Formula; System; Theory; Remark; Binding energy of the W 4f7/2 photoemission line (zero at the Fermi level, calibrated using one measured line) [eV]; W 4f7/2 core-level shift with respect to the substrate line [eV]
clean (110) surface of tungsten; "surface W atom (bonded to 10 W, and to Si of the adsorbate; level with the adsorbate-free surface's top heavy atom) beside reacted SiF4 (split into F3Si (on W) and F (on W)), coverage 0.88 per nm²"; PBEsol ΔSCF on r²SCAN+rVV10 geometries; "its lab check passed, but had no case like this; other products may be lower"; 30.89; -0.50